LaYCu₂Si₂ (112̄0) surface [P3̄m1, no. 164], 8.3 Å thin film / PET-OMat-S (machine-learned potential) (remark: doubtful: the cells may differ in a second way, such as a distortion that only some of them made, so their differences needn't come from the stated change) / surface energy per unit area 1.31 J/m^2
Mg₄RhCu₃ [P4/mmm, no. 123], neutral rhodium-on-copper antisite (site 1 of 3), 32-site supercell / r²SCAN / DOS within ~0.4 eV of EF 0.378 states/eV per atom
Sn₂Si₃C₂Ge₃ [I4̄m2, no. 119], lead at the silicon position (next to 4 C), 1 of 15 replaced / BEEF-vdW (remark: doubtful: it includes the strain energy of another functional's geometry) / substitution energy -0.25 eV
SrAgTeF [P4/nmm] / GW (G0W0@r2SCAN) / computed Eg (direct) 2.451 eV
In₃Al₂P₂As₃ (100) surface [Imm2, no. 44], 8.2 Å thin film / LDA (remark: doubtful: it includes the strain energy of another functional's geometry) / surface energy per unit area 0.77 J/m^2
Li₅CuO₄ [C2/m, no. 12] / HSE (remark: doubtful: two programs disagree under PBEsol) / computed band-gap energy 2.64 eV
Ag₅Cu (010) surface [Amm2, no. 38], 5.6 Å thin film / HSE12 / computed band-gap energy 0.00 eV
BaRu₄Sb₁₂ [Im3̄, no. 204], platinum at the ruthenium position, 1 of 8 replaced / HSE (remark: doubtful: it includes the strain energy of another functional's geometry) / substitution energy -1.65 eV
Sn₄S₆SeTe [R3m, no. 160], neutral tellurium self-interstitial, 24 atoms per supercell, pure elements as reference / GGA-PBEsol (remark: doubtful) / energy of formation 0.98 eV
Cr₄Ru₈BeSn₃ [Pm3̄m, no. 221] / LDA (remark: not the ground state) / DOS within ~0.4 eV of EF 0.746 states/eV per atom / electron spin polarization in an energy window around EF 78.27 % / modulus of rigidity (Hill average) 100.3 GPa / isotropic Young's modulus in the Voigt–Reuss–Hill (VRH) scheme 266.5 GPa / largest normal-mode wavenumber at the simulation cell's Brillouin-zone center 383.4 cm-1 / largest on-site spin moment 2.364 Bohr magnetons
Zn8S2TeSe5 [Pm] / HSE / computed band-gap energy 1.91 eV
Si2C [Cm] / GFN1-xTB (tight binding) / DOS within ~0.4 eV of EF 0.172 states/eV per atom